Task: estimate the HSE06 result for a divacancy (V2) in diamond-cubic germanium (remark: shallow levels aren't counted).
Answer: min. stable charge state -4 e

Task: estimate the HSE06 result for electrons in Y4Si2O7S3 in I41/amd.
Answer: thermopower at room temperature for a doping level of 1e+21 cm⁻³ -16 μV K⁻¹

Task: estimate the r²SCAN result for Hf₂FeCo₂IrAl₂ in P4̄m2, #115.
Answer: Vzz(Ir) 4.66 ×10²¹ V/m², electric field gradient asymmetry η at the iridium nucleus 0.64, magnitude of the Ir quadrupole coupling constant 91.9 MHz and maximum iridium nuclear quadrupole resonance (NQR) frequency 49.0 MHz

Task: estimate the HSE06 + SOC result for p-type carriers in Ba(OH)Br·2H₂O in P4/nmm, #129.
Answer: peak τ-scaled power factor σS²/τ at room temperature 8.8 ×10¹⁰ W/(m K² s), peak τ-scaled power factor σS²/τ at 600 K 16 ×10¹⁰ W/(m K² s) and peak τ-scaled power factor σS²/τ at 900 K 18 ×10¹⁰ W/(m K² s)

Task: estimate the HSE06 result for CsVSe₂S in P1̄, #2.
Answer: theoretical band gap Eg 1.44 eV

Task: estimate the HSE06 result for TlPbDyCl₆ in P3̄1c, #163 (remark: 4f levels left out).
Answer: theoretical energy gap including spin-orbit interaction 4.24 eV and theoretical SOC-corrected minimum direct gap 4.27 eV

Task: estimate the HSE06 + SOC result for p-type carriers in Pb₄TiO₆ in Cc, #9.
Answer: peak τ-scaled power factor σS²/τ at 600 K 18 ×10¹⁰ W/(m K² s) and peak τ-scaled power factor σS²/τ at 900 K 21 ×10¹⁰ W/(m K² s)

Q: What does r²SCAN + SOC give for conduction electrons in Zn₂Al₂S₅ in P2₁, #4?
A: The thermopower at 600 K for a doping level of 1e+21 cm⁻³ is -101 μV K⁻¹.

Task: estimate the r²SCAN+rVV10 result for IrMoTe4 in P1.
Answer: theoretical SOC-corrected minimum direct gap 0.21 eV

Task: estimate the r²SCAN result for BaB₂S₃O₁₃ in Pnma, #62 (evaluated at temperature T = 300 K).
Answer: median free path of the heat carriers 9.5 nm and median τ of heat-carrying phonons 4.2 ps

Q: What does r²SCAN + SOC give for TiCoPt₂ in I4/mmm, #139?
A: The mL(Pt) with spins along the c direction is 0.031 μB, the Ti orbital moment for magnetization along [110] is -0.025 μB, the Co orbital moment for magnetization along [110] is 0.068 μB and the Pt orbital moment for magnetization along [110] is 0.027 μB.

Q: What does r²SCAN give for the 197Au Mössbauer spectrum of CaAuIn in Pnma?
A: The Au Mössbauer ΔEQ is 2.36 mm/s, the Vzz(Au) is 22.2 ×10²¹ V/m² and the electric field gradient asymmetry η at the gold nucleus is 0.13.

Q: What does r²SCAN + SOC give for NiIr₄CuGa₂ in P4/mmm, #123?
A: The mL(Ni) with spins along the c direction is 0.040 μB, the m_orb(Ni) for M ∥ a is 0.055 μB and the m_orb(Ir) for M ∥ a is 0.049 μB.

Task: estimate the r²SCAN result for CsPu3O9 in Cmmm.
Answer: first-neighbor distance r(Pu–O) 1.95 angstrom and first-neighbor distance r(Cs–O) 3.48 angstrom

Task: estimate the r²SCAN result for La₃ScIn₂ in Cmmm, #65.
Answer: average spin moment ms per Sc site including the moments it induces 0.84 μB

Task: estimate the r²SCAN+rVV10 result for Cmcm Al2TiO5(010) on Fd-3m C(110).
Answer: W_sep 1.84 J m⁻² and interface dipole potential -0.10 eV

Q: What does r²SCAN + SOC give for conduction electrons in Ni₂W(CN)₈ in I4/mcm, #140 (remark: The undoped crystal's own electrons and holes change the coefficient by 10 μV/K or more up to 10¹⁸ per cm³ at 900 K, and the second set's often at heavier doping and lower temperature too. Those values hang on the gap, and on giving electrons and holes the same relaxation time. r2SCAN usually makes a gap too narrow)?
A: The thermopower at room temperature for a doping level of 1e+21 cm⁻³ is -68 μV K⁻¹.

Q: What does HSE06 give for silver at an interstitial site in melt-quenched amorphous Al₁₈.₁₈O₆₃.₆₄Zr₁₈.₁₈ (averaged over sites) (remark: this method failed its lab check; a learned potential made the glass)?
A: The effective correlation energy U_eff at q = +1 is 3.63 eV and the effective correlation energy U_eff at q = 0 is -0.48 eV.

Task: estimate the HSE06 + SOC result for SbTe in P3̄m1, #164.
Answer: intrinsic σ/τ along c at room temperature 1.7 ×10¹⁸ per Ω m s and intrinsic σ/τ along c at 600 K 1.9 ×10¹⁸ per Ω m s

Q: What does G₀W₀@r²SCAN give for stephanite (Ag₅SbS₄) (at the r2SCAN geometry)?
A: The theoretical band gap Eg is 1.61 eV.
In the lab, it shows a band gap of 1.6 eV (stephanite).

Q: What does r²SCAN give for the Mössbauer hyperfine parameters of 193Ir in Ba₃YIr₂O₉ in P3̄m1, #164?
A: The Ir Mössbauer ΔEQ is -0.12 mm/s, the Vzz(Ir) is -0.78 ×10²¹ V/m² and the electric field gradient asymmetry η at the iridium nucleus is 0.00.

Q: What does r²SCAN+U shifted to the HSE06 gap give for Ac3Cu2MnO9 in P-3m1?
A: The direct optical absorption coefficient α at λ = 589 nm is 48 per μm.

Task: estimate the r²SCAN+rVV10 result for K₂PtCl₄(201) with a Cu₃TaTe₄(110) overlayer.
Answer: W_sep 0.35 J m⁻²

Q: What does r²SCAN give for a substitutional strontium impurity at the zirconium site neighboring a substitutional nitrogen impurity at the oxygen site in monoclinic zirconia in P2₁/c, #14 (remark: N_O–Sr_Zr(+5) may not be converged; the host may rearrange around Sr_Zr(0))?
A: The E_bind (isolated defects minus complex) for N_O••••• + Sr_Zr× ⇌ (N_O-Sr_Zr)••••• is 1.12 eV.

Task: estimate the r²SCAN result for Sr₄ZnAl in P4/mmm, #123.
Answer: density of states at the Fermi level 0.55 per eV per atom and bare Sommerfeld coefficient 7.74 mJ/(mol K²)

Task: estimate the r²SCAN+rVV10 shifted to the HSE06 gap result for RbAs₂Cl₈ in C2/m, #12.
Answer: refractive index n (λ = 589 nm) 1.24

Task: estimate the r²SCAN result for SnSb₃(PO₄)₄ in Pm, #6.
Answer: first-neighbor distance r(P–O) 1.53 angstrom, first-neighbor distance r(Sb–O) 1.99 angstrom and first-neighbor distance r(Sn–O) 2.02 angstrom

Task: estimate the r²SCAN result for Sr₆InGa in I4/mmm, #139.
Answer: Vzz(In) -3.52 ×10²¹ V/m², electric field gradient asymmetry η at the indium nucleus 0.00, magnitude of the In quadrupole coupling constant 65.7 MHz and maximum indium nuclear quadrupole resonance (NQR) frequency 10.9 MHz

Task: estimate the r²SCAN with HSE06 band edges result for an aluminum-on-zinc antisite in ZnAl₁₀O₁₆ in R3m, #160 (optimal growth conditions for forming the defect).
Answer: defect formation energy E^f for a mid-gap Fermi level -0.54 eV

Task: estimate the r²SCAN with HSE06 band edges result for a barium self-interstitial in Ba₃Nb₂O₂(PO₄)₄ in P1̄, #2 (optimal growth conditions for forming the defect) (remark: further charges may be stable).
Answer: E_form at the VBM (q = +2) -4.75 eV and E_form at the VBM (q = +1) -0.82 eV

Task: estimate the HSE06 + SOC result for electrons in La2Ti2O7 in Cmc21.
Answer: maximum power factor per unit relaxation time (PF/τ) for Seebeck magnitudes ≥ 100 μV/K at room temperature 5.3 ×10¹⁰ W/(m K² s)

Q: What does r²SCAN + SOC give for spinel LiCrGeO₄ in Imma, #74?
A: The m_orb(Cr) for M ∥ a is -0.023 μB and the mL(Cr) with spins along the c direction is -0.021 μB.